crystal, symmetry, method, result
Cl4H2Ni5O16Se6, C2/c, hybrid DFT (HSE06), calculated smallest direct gap 4.33 eV
F11MnSn2, C2, hybrid DFT (HSE06), calculated smallest direct gap 2.91 eV; calculated E_g (with SOC) 2.91 eV
O6SnTiZr, P42nm, hybrid DFT (HSE06), calculated smallest direct gap 3.70 eV; calculated E_g (with SOC) 3.70 eV; calculated smallest same-k valence-to-conduction gap with SOC 3.70 eV
Cr2KO8Tl, P-3, hybrid DFT (HSE06), calculated smallest direct gap 3.57 eV; calculated E_g (with SOC) 3.45 eV; calculated smallest same-k valence-to-conduction gap with SOC 3.56 eV
C15H10ClFO, P-1, hybrid DFT (HSE06), calculated smallest direct gap 2.95 eV; calculated E_g (with SOC) 2.95 eV
As2CoO6, P-31m, GW (G₀W₀@r2SCAN), calculated smallest direct gap 3.92 eV; calculated E_g (with SOC) 3.90 eV; Z(VBM) 0.69; Z factor at the conduction band edge 0.77
Br3Cl3GdK3, R3, hybrid DFT (HSE06), calculated smallest direct gap 6.00 eV
Cs2SiCl6, Fm-3m, r2SCAN+rVV10, calculated smallest direct gap 3.71 eV